Q: What does r²SCAN give for Cs1 K1 Li2 Se4 Zr1 (space group No. 3) (ε = -3% along [100], all other strain components zero)?
A: The mean distance to the nearest neighbour is 2.769 Å, the shortest distance from K to its first shell of neighbours is 3.492 Å and the longest distance from K to its first shell of neighbours is 4.455 Å.

Task: estimate the HSE06+D3(BJ) result for ordered InSe0.75S0.25 (space group No. 160) (under 2 GPa).
Answer: calculated smallest direct gap 1.329 eV